{"compound": "Mg₁₅BeSi₁₆As₃₂", "space_group": "P4̄, No. 81", "system": "(1 1 2) facet", "method": "r2SCAN", "γ_surf [J m⁻²]": 0.93}
{"compound": "TlMg₇RhSn₁₅O₄₀", "space_group": "P1, No. 1", "system": "(1 2̄ 0) facet", "method": "r2SCAN", "γ_surf [J m⁻²]": 0.91}
{"compound": "CuTi3S6", "space_group": "R3m", "method": "r2SCAN", "remark": "the magnetic order is undecided", "maximum magnetic moment on an individual atom [μB]": 0.72, "saturation magnetisation μ_0M_s [T]": 0.06, "absolute DOS spin polarization at E_F [%]": 68, "min(E_non-FM) − E_FM [meV per magnetic atom]": 0.0}
{"compound": "Ti₁₂O₂₃(O₂)", "space_group": "Cm, No. 8", "method": "HSE06", "theoretical direct band gap [eV]": 3.91}
{"compound": "Ra₂Ba₂O(O₂)₃", "space_group": "Pmma, No. 51", "method": "HSE06", "magnetization M [Bohr magnetons per atom]": 0.00}
{"compound": "NaHf3Zr6Al6C12Bi2", "space_group": "P-3m1", "method": "r²SCAN, for its lowest face", "surface energy γ [J m⁻²]": 0.28, "electron work function [eV]": 3.81}
{"compound": "Hf3TaWSi3N", "space_group": "P-31m", "system": "(0001) surface", "method": "PBEsol", "γ_surf [J m⁻²]": 2.61}
{"compound": "KHfTi2N4", "space_group": "R3m", "system": "(0001) surface", "method": "r2SCAN", "γ_surf [J m⁻²]": 0.63}